DFT results

Formula & Space group & System & Functional & Remark & Result \\
\hline
ZrSeS2 & P2_1/m & - & DD-r²SCANH with spin-orbit coupling & - & Eg^dir − Eg (DD-r2SCANH) 0.03 eV \\
cubic thulium dihydride & - & (110) facet & r2SCAN & - & workfunction 2.10 eV \\
Nd3N2S & P-3m1 & - & r2SCAN & - & bulk modulus K 123 GPa \\
ilmenite-type NiMnO3 & - & temperature: 300 & r²SCAN+U & without scattering by spins & maximum directional κL at 300 K from the r2SCAN+U phonon Boltzmann transport equation 25.99 W m-1 K-1; average lattice thermal conductivity of the isotopically pure crystal at 300 K (BTE, r2SCAN+U) 25.49 W m-1 K-1; a-axis lattice thermal conductivity κ_lat at 300 K (r2SCAN+U, phonon BTE) 25.99 W m-1 K-1; lattice thermal conductivity along the b axis at 300 K (BTE, r2SCAN+U) 25.99 W m-1 K-1; lattice thermal conductivity along the c axis at 300 K (BTE, r2SCAN+U) 23.13 W m-1 K-1 \\
SrMg3Al2Si2O10F2 & C2 & - & HSE06 & - & V/N 11.7 Å3/atom \\
TiNb3O6 & P6322 & - & HSE06 & - & calculated smallest direct gap 1.40 eV \\
SrW6Br6Cl8 & R-3 & - & r2SCAN & - & G-modulus 4 GPa; Young's modulus (Y) 10 GPa \\
Co4Sn6Te3S3 & R3 & - & HSE06 & - & calculated smallest direct gap 1.15 eV \\
LiMg & Fd-3m & spin-orbit: if heavy & r2SCAN & - & ωln 18.2 meV; r2SCAN λ⟨ω²⟩ with spin-orbit correction where applied 192 meV² \\
Y2ScAlN & P4/mmm & spin-orbit: if heavy & r²SCAN with the coupling to phonons & - & r2SCAN electronic specific heat coefficient γ, including any spin-orbit correction 7.39 mJ/(mol K²) \\
Na5Nd4Si4O16F & I-4 & - & r²SCAN, quasi-harmonic to first order & - & mean linear thermal expansion coefficient at 300 K from r2SCAN 11.7 ×10⁻⁶ K⁻¹; linear thermal expansivity α averaged from 300 K to 1000 K using the r2SCAN meta-GGA 12.9 ×10⁻⁶ K⁻¹; mode-averaged Grüneisen parameter at 300 K calculated with the r²SCAN functional 1.46; isochoric temperature derivative of pressure at 300 K from r2SCAN 3.48 MPa/K \\
Ag3NSeO3 & R3c & - & AMSET without the carriers' screening of phonons (r²SCAN's bands fitted to HSE06's, with spin-orbit coupling) & - & relative contribution of polar optical phonons to hole scattering in the pure crystal at 600 K 90 %; AMSET peak σS² along the most favorable axis divided by σS² along the least favorable axis at equal p-type doping and 600 K 1.9; doping-optimised p-type AMSET power factor along the most favourable axis at 600 K 5.4 μW/(cm K²); p-type conductivity at p = 10¹⁹ cm⁻³ and 600 K (AMSET) 2 S/cm; AMSET carrier mobility at a p-type doping level of 10¹⁹ cm⁻³ and T = 600 K 1 cm²/Vs \\
ScHf2Ta4Nb8 & I4/mmm & - & r2SCAN & - & density 10.87 g cm⁻³; energy relative to competing phases 34 meV atom⁻¹; cohesion energy 6.62 eV per atom; Fermi-level density of states 1.29 per eV per atom \\
KMgI3 & Pnma & - & r²SCAN+rVV10 & - & V/N 35.5 Å3/atom \\
In2Se3 & P63mc & - & a fit to the RPA's screening (on r²SCAN's bands) & - & inverse screening length μ 1.21 Å⁻¹ \\
knorringite (Mg3Cr2Si3O12) & - & - & r²SCAN+U & the magnetic order is undecided & magnetic moment per atom 0.00 μ_B/atom \\